Simulation summary

LAK on r2SCAN geometries gives an O atom (bonded to 4 In; 3.73 Å from the defect) at an O vacancy holding one H (charge -1; as H on metal; the missing O was bonded to 3 In; nearest metals In at 1.7 Å, In at 1.9 Å, In at 2.2 Å, In at 3.3 Å and In at 3.7 Å) in glassy In2O3 (remark: such values missed their lab check; a learned potential made the glass; the structure isn't a minimum in HSE06; it may ionize in a larger cell; metals trap two of the electrons, and in HSE06 such forms are almost never as stable as charge +1) a quadrupole coupling C_Q of ¹⁷O of -1.14 MHz. r²SCAN predicts that an O atom (bonded to 3 Ga; to 2 Ga without the defect; 3.86 Å from the defect) at interstitial H (charge -1; as H on metal; nearest metals Ga at 1.7 Å, In at 2.1 Å, Zn at 3.5 Å, Ga at 3.6 Å and Ga at 3.8 Å) in amorphous In-Ga-Zn oxide (In:Ga:Zn = 1:2:1) (remark: such values missed their lab check; a learned potential made the glass; usually not the lowest form at this charge; includes a lasting rearrangement of the glass) has a quadrupole coupling C_Q of ¹⁷O of 5.63 MHz and a field-gradient asymmetry η of 0.85. LAK on r2SCAN geometries predicts that an O atom (bonded to 1 In and 2 Ga; 2.84 Å from the defect) (the higher in coupling of 2 such) at an O vacancy holding two H (charge 0; as two H on metals; the missing O was bonded to 1 In and 2 Ga; nearest metals Ga at 1.8 Å, In at 2.2 Å, Ga at 2.4 Å, Ga at 3.4 Å and Ga at 3.8 Å) in a-InGaZnO (In:Ga:Zn = 2:3:1) (remark: such values missed their lab check; a learned potential made the glass) has a quadrupole coupling C_Q of ¹⁷O of 5.08 MHz. HSE06 on r2SCAN geometries predicts that an O atom (bonded to 2 In and 1 Zn; 3.10 Å from the defect) at an O vacancy holding two H (charge 0; as two H on metals; the missing O was bonded to 3 In and 1 Ga; nearest metals Ga at 1.9 Å, In at 2.3 Å, In at 2.4 Å, In at 2.8 Å and Zn at 3.3 Å) in low-density amorphous InGaZnO4 (5.53 g/cm³) (remark: such values missed their lab check; a learned potential made the glass; includes a lasting rearrangement of the glass) has a quadrupole coupling C_Q of ¹⁷O of 4.38 MHz. LAK on r2SCAN geometries gives an O atom (bonded to 3 Ga; 3.70 Å from the defect) at an O vacancy (charge +2; the missing O was bonded to 3 Ga; nearest metals Ga at 1.9 Å, Ga at 2.1 Å, Ga at 2.4 Å, Ga at 3.5 Å and Ga at 3.5 Å) in glassy Ga2O3 (remark: such values missed their lab check; a learned potential made the glass) a quadrupole coupling C_Q of ¹⁷O of 5.32 MHz. LAK on r2SCAN geometries predicts that an O atom (bonded to 1 In and 2 Ga; 3.31 Å from the defect) at an O vacancy with one H 3.2 Å away (charge -1; as H on metal; the missing O was bonded to 3 Ga; the metals nearest to the vacant site are Ga at 1.6 Å, In at 1.8 Å, Ga at 2.1 Å, Ga at 3.1 Å and Ga at 3.4 Å) in amorphous In-Ga oxide (In:Ga = 1:5) (remark: such values missed their lab check; a learned potential made the glass; metals trap two of the electrons, and in HSE06 such forms are almost never as stable as charge +1) has a quadrupole coupling C_Q of ¹⁷O of 4.63 MHz. HSE06 on r2SCAN geometries gives an O atom (bonded to 2 In and 1 Ga at 1.81 to 2.11 Å) (the lower in coupling of 2 such) in amorphous In-Ga-Zn oxide (In:Ga:Zn = 10:1:1) (defect-free, quenched sample 5) (remark: such values missed their lab check; a learned potential made the glass) a quadrupole coupling C_Q of ¹⁷O of 4.33 MHz. r²SCAN gives an O atom (bonded to 4 Zn; 3.06 Å from the defect) at an O vacancy (charge +2; the missing O was bonded to 4 Zn; nearest metals Zn at 2.0 Å, Zn at 2.1 Å, Zn at 2.3 Å, Zn at 2.5 Å and Zn at 3.3 Å) in amorphous InZnO_x (In/Zn = 1/5) (remark: such values missed their lab check; a learned potential made the glass; includes a lasting rearrangement of the glass) a quadrupole coupling C_Q of ¹⁷O of 1.71 MHz and a field-gradient asymmetry η of 0.72. HSE06 on r2SCAN geometries gives an O atom (neighbours Ga at 1.84 Å (which has 4 O), Zn at 1.89 Å (4 O), In at 2.12 Å (5 O); 2.64 Å from the defect) at interstitial H (charge -1; as H on metal; nearest metals Zn at 1.7 Å, In at 2.0 Å, In at 2.8 Å, Zn at 3.1 Å and Ga at 3.4 Å) in amorphous In-Ga-Zn oxide (In:Ga:Zn = 1:1:2) (remark: such values missed their lab check; a learned potential made the glass; usually not the lowest form at this charge) a quadrupole coupling C_Q of ¹⁷O of 5.70 MHz and a field-gradient asymmetry η of 0.54. r²SCAN gives an O atom (bonded to 4 Zn; 2.77 Å from the defect) at an O vacancy (charge 0; the missing O was bonded to 1 Ga and 3 Zn; nearest metals Ga at 1.6 Å, Zn at 1.7 Å, Zn at 1.8 Å, Zn at 2.7 Å and Zn at 3.0 Å) in a-InGaZnO (In:Ga:Zn = 1:3:6) (remark: such values missed their lab check; a learned potential made the glass) a quadrupole coupling C_Q of ¹⁷O of -2.91 MHz and a field-gradient asymmetry η of 0.53. HSE06 on r2SCAN geometries gives an O atom (bonded to 3 In; 2.62 Å from the defect) at interstitial H (charge +1; as a hydroxyl; nearest metals Zn at 2.4 Å, In at 2.8 Å, In at 2.8 Å, In at 2.9 Å and In at 3.2 Å) in amorphous In-Zn oxide (In:Zn = 2:1) (remark: such values missed their lab check; a learned potential made the glass) a quadrupole coupling C_Q of ¹⁷O of 4.35 MHz. HSE06 on r2SCAN geometries gives an O atom (bonded to 1 In and 2 Ga at 1.85 to 2.26 Å) in amorphous In-Ga oxide (In:Ga = 2:1) (defect-free, quenched sample 3) (remark: such values missed their lab check; a learned potential made the glass) a quadrupole coupling C_Q of ¹⁷O of 3.16 MHz. HSE06 on r2SCAN geometries gives an O atom (bonded to 2 In and 2 Ga; 2.74 Å from the defect) at an O vacancy (charge +2; the missing O was bonded to 3 In; nearest metals In at 2.4 Å, In at 2.6 Å, In at 2.8 Å, In at 2.8 Å and Ga at 2.9 Å) in amorphous In-Ga oxide (In:Ga = 3:1) (remark: such values missed their lab check; a learned potential made the glass) a quadrupole coupling C_Q of ¹⁷O of 4.51 MHz. r²SCAN gives an O atom (bonded to 5 Zn; to 4 Zn without the defect; 3.86 Å from the defect) at an O vacancy (charge +2; the missing O was bonded to 1 In and 3 Zn; nearest metals Zn at 2.1 Å, Zn at 2.1 Å, In at 2.5 Å, Zn at 2.8 Å and In at 3.3 Å) in amorphous InZnO_x (In/Zn = 1/3) (remark: such values missed their lab check; a learned potential made the glass) a quadrupole coupling C_Q of ¹⁷O of 2.54 MHz and a field-gradient asymmetry η of 0.76. HSE06 on r2SCAN geometries gives an O atom (bonded to 2 In and 1 Ga; to 2 In and 2 Ga without the defect; 3.89 Å from the defect) at an O vacancy holding one H (charge -1; as H on metal; the missing O was bonded to 2 Ga and 1 Zn; nearest metals Ga at 1.5 Å, Ga at 1.6 Å, Zn at 2.0 Å, Ga at 3.5 Å and Zn at 3.5 Å) in amorphous In-Ga-Zn oxide (In:Ga:Zn = 1:3:2) (remark: such values missed their lab check; a learned potential made the glass; metals trap two of the electrons, and in HSE06 such forms are almost never as stable as charge +1; the sign means little, as η is near 1) a quadrupole coupling C_Q of ¹⁷O of 3.67 MHz. r²SCAN predicts that an O atom (bonded to 2 Ga and 1 Zn; 3.43 Å from the defect) at interstitial H (charge +1; as a hydroxyl; nearest metals Ga at 2.4 Å, Zn at 2.4 Å, Ga at 2.6 Å, Ga at 3.1 Å and Ga at 3.3 Å) in amorphous GaZnO_x (Ga/Zn = 2/1) (remark: such values missed their lab check; a learned potential made the glass) has a quadrupole coupling C_Q of ¹⁷O of 5.29 MHz and a field-gradient asymmetry η of 0.11. LAK on r2SCAN geometries gives an O atom (bonded to 3 Ga; 3.50 Å from the defect) at interstitial H (charge +1; as a hydroxyl; nearest metals Zn at 2.5 Å, Ga at 2.5 Å, Ga at 2.6 Å, Zn at 2.6 Å and Ga at 2.7 Å) in a-InGaZnO (In:Ga:Zn = 1:4:1) (remark: such values missed their lab check; a learned potential made the glass; the sign means little, as η is near 1) a quadrupole coupling C_Q of ¹⁷O of 5.26 MHz. HSE06 on r2SCAN geometries predicts that an O atom (bonded to 4 In; 3.34 Å from the defect) at an O vacancy holding one H (charge -1; as H on metal; the missing O was bonded to 1 In, 2 Ga and 1 Zn; nearest metals Ga at 1.6 Å, Ga at 1.6 Å, Zn at 2.1 Å, In at 2.1 Å and In at 3.7 Å) in a-InGaZnO (In:Ga:Zn = 2:1:1) (remark: such values missed their lab check; a learned potential made the glass; it may ionize in a larger cell; metals trap two of the electrons, and in HSE06 such forms are almost never as stable as charge +1) has a quadrupole coupling C_Q of ¹⁷O of -2.65 MHz. LAK on r2SCAN geometries gives an O atom (bonded to 1 In and 2 Ga; 2.78 Å from the defect) at an O vacancy (charge 0; the missing O was bonded to 3 In and 1 Ga; nearest metals In at 1.7 Å, Ga at 2.1 Å, In at 2.3 Å, In at 2.4 Å and Ga at 3.0 Å) in amorphous In-Ga oxide (In:Ga = 1:2) (remark: such values missed their lab check; a learned potential made the glass; the sign means little, as η is near 1) a quadrupole coupling C_Q of ¹⁷O of -3.98 MHz. LAK on r2SCAN geometries gives an O atom (bonded to 1 In and 3 Zn; to 2 In and 2 Zn without the defect; 2.79 Å from the defect) at an O vacancy holding two H (charge 0; as two H on metals; the missing O was bonded to 3 In; nearest metals In at 2.0 Å, In at 2.1 Å, In at 2.2 Å, In at 3.3 Å and Zn at 3.3 Å) in amorphous InZnO_x (In/Zn = 5/1) (remark: such values missed their lab check; a learned potential made the glass) a quadrupole coupling C_Q of ¹⁷O of -1.91 MHz. LAK on r2SCAN geometries predicts that an O atom (bonded to 3 Ga; 2.50 Å from the defect) at interstitial H (charge -1; as H on metal; nearest metals Zn at 1.6 Å, Ga at 2.1 Å, Ga at 2.4 Å, Zn at 3.0 Å and Zn at 3.1 Å) in amorphous Ga-Zn oxide (Ga:Zn = 1:1) (remark: such values missed their lab check; a learned potential made the glass; usually not the lowest form at this charge) has a quadrupole coupling C_Q of ¹⁷O of 5.53 MHz. r²SCAN gives an O atom (bonded to 2 In and 1 Ga at 1.86 to 2.27 Å) in amorphous InGaO_x (In/Ga = 1/1) (defect-free, quenched sample 5) (remark: such values missed their lab check; a learned potential made the glass) a quadrupole coupling C_Q of ¹⁷O of 5.07 MHz and a field-gradient asymmetry η of 0.87. LAK on r2SCAN geometries predicts that an O atom (bonded to 2 Ga and 1 Zn; 3.03 Å from the defect) at interstitial H (charge +1; as a hydroxyl; nearest metals Ga at 2.4 Å, Zn at 2.5 Å, Zn at 2.5 Å, Ga at 2.6 Å and Ga at 2.8 Å) in amorphous GaZnO_x (Ga/Zn = 5/1) (remark: such values missed their lab check; a learned potential made the glass) has a quadrupole coupling C_Q of ¹⁷O of 5.38 MHz. r²SCAN gives an O atom (bonded to 2 In and 1 Zn; to 2 In and 2 Zn without the defect; 3.92 Å from the defect) at an O vacancy holding one H (charge +1; as H on metal; the missing O was bonded to 2 In and 1 Zn; nearest metals Zn at 1.8 Å, In at 2.0 Å, In at 2.3 Å, In at 3.2 Å and Zn at 3.5 Å) in amorphous In-Zn oxide (In:Zn = 1:2) (remark: such values missed their lab check; a learned potential made the glass; the sign means little, as η is near 1) a quadrupole coupling C_Q of ¹⁷O of 3.94 MHz and a field-gradient asymmetry η of 0.94.